First-principles data

optB88-vdW//rev-vdW-DF2 predicts that Si2H6 adsorbed on Rh(211) precovered with 1.7 acac per nm² (1.78 nm² cell, acac: acetylacetonate) (remark: the same calculation in rev-vdW-DF2 missed its lab check on clean surfaces; it may split as it lands) has an adsorption energy E_ads (negative = bound) of -0.46 eV. RPBE-D3//r2SCAN+rVV10 predicts that N adatom on amorphous Ta₂O₅ with 4.7 OH/nm² (coverage of 0.79 nm⁻²) (remark: not checked against measurements; one small patch, and a learned potential made the glass; the surface is metastable, as it has a lower form; a bond of the surface opens) has an adsorption energy (negative if bound) of -1.73 eV and an adsorption energy per half N₂ molecule consumed, free N₂ as reference of 3.33 eV. rev-vdW-DF2 predicts that AlH2(MeCp) adsorbed on Al-terminated D023-ZrAl3(110) (remark: this method missed its lab check) has an adsorption energy E_ads (negative = bound) of -2.60 eV and a formation energy w.r.t. Al(s) + CH₄(g) + H₂(g) of 4.49 eV. r2SCAN+rVV10//rev-vdW-DF2 gives CO adsorbate on RhSi(011) in the MnP structure type (axis setting b < a < c), Si-terminated and precovered with 15.2 Si atoms per nm² (supercell area of 1.58 nm²) (remark: the same calculation in rev-vdW-DF2 missed its lab check on clean surfaces; the surface itself rearranges) an adsorption energy E_ads (negative = bound) of -0.76 eV and an adsorption energy difference from the bare surface (positive if weaker) of 0.55 eV. optB88-vdW//rev-vdW-DF2 predicts that CH₃* on Al/Ni-terminated NiAl(110) precovered with 3.2 Al(CH₃)/nm² (supercell area of 0.94 nm²) (remark: the same calculation in rev-vdW-DF2 missed its lab check on clean surfaces) has an adsorption energy E_ads (negative = bound) of -1.66 eV and an adsorption energy difference from the bare surface (positive if weaker) of -0.07 eV. r2SCAN+rVV10//rev-vdW-DF2 gives SiH3Cl adsorbed on Si-terminated CoSi2(111) precovered with 1.3 iPr-amd per nm² (1.49 nm² cell, iPr-amd: N,N'-diisopropylacetamidinate) (remark: the same calculation in rev-vdW-DF2 missed its lab check on clean surfaces) an adsorption energy E_ads (negative = bound) of -0.39 eV. r2SCAN+rVV10 predicts that the Mo(CO)₆ + bare TiN(111) (Ti-terminated) system (non-dissociative adsorption, θ = 1.08 nm⁻²) (remark: this method missed its lab check; the slab's magnetism is unchecked; the slab's magnetism is probably much exaggerated) has an adsorption energy (negative if bound) of -10.08 eV. r2SCAN+rVV10 predicts that acetic acid adsorbed on fluorinated hexagonal La2O3(0001), with 15.0 F per nm² (non-dissociative adsorption, θ = 0.83 nm⁻²) (remark: not checked against measurements; one of several forms of this termination; the surface is metastable, as it has a lower form) has an adsorption energy (negative if bound) of -1.13 eV.